crystal & space group & system & method & calculated min. direct gap [eV] \\
\hline
orthorhombic Ca4SeTe3 & Cmmm, No. 65 & - & HSE06 & 2.326 \\
monoclinic BiInF4 & C2/c, No. 15 & - & HSE06 & 3.398 \\
MgS2 & Pnnm & on the lattice of MgSe2 & r2SCAN & 2.243 \\
rhombohedral Li5H4F & R-3m, No. 166 & - & SCAN & 4.242 \\
Cu3AgCl4 & I-42m & +0.8% biaxial strain in the (001) plane & r2SCAN+D4 & 0.770 \\
GaAlBSb3 & Imm2 & - & HSE06 & 0.563 \\
orthorhombic Zn5SSe3Te & Imm2, No. 44 & - & AM05 & 1.244 \\
tetragonal CsScO2 & P4/nmm, No. 129 & on the lattice of RbScO2 & B1WC & 4.896 \\